DFT results

Formula  Space group  Case  Method  Result
tetragonal GaIn2Zr  I4/mmm, #139  -  PBEsol  D(E) averaged from about 0.2 eV below to about 0.2 eV above EF 0.306 states/eV per atom; mean carrier speed at the Fermi energy 7.091 10⁵ m/s
FeCo3Zn4  P4/mmm  +3% biaxial strain in the (001) plane  r2SCAN  D(E) averaged from about 0.2 eV below to about 0.2 eV above EF 0.418 states/eV per atom; spin polarization around the Fermi energy -14.16 %; maximum site-projected spin moment 2.764 μB; strain-induced change in total energy 9.292 meV/atom; mean in-plane stress (negative in compression) 3.945 GPa
monoclinic Sn4Ni3  C2/m, #12  +3% shear strain between [001] and [010]  PBEsol  D(E) averaged from about 0.2 eV below to about 0.2 eV above EF 0.403 states/eV per atom; strain-induced change in total energy 3.031 meV/atom; σ_shear 1.864 GPa
tetragonal stannous telluride (SnTe)  I4/mmm, #139  -  LAK  D(E) averaged from about 0.2 eV below to about 0.2 eV above EF 0.201 states/eV per atom; mean carrier speed at the Fermi energy 5.968 10⁵ m/s
orthorhombic AlTi5ZrSb2  Amm2, #38  -  r2SCAN+SOC  D(E) averaged from about 0.2 eV below to about 0.2 eV above EF 0.437 states/eV per atom
Mn3Fe2Co2  R3m  -0.5% biaxial strain in the (0001) plane  r2SCAN+rVV10  D(E) averaged from about 0.2 eV below to about 0.2 eV above EF 1.402 states/eV per atom
tetragonal TiCaN2  I41/amd, #141  -  LDA  D(E) averaged from about 0.2 eV below to about 0.2 eV above EF 0.055 states/eV per atom
orthorhombic ZnNi2Y2  Immm, #71  -  HSE06  D(E) averaged from about 0.2 eV below to about 0.2 eV above EF 0.493 states/eV per atom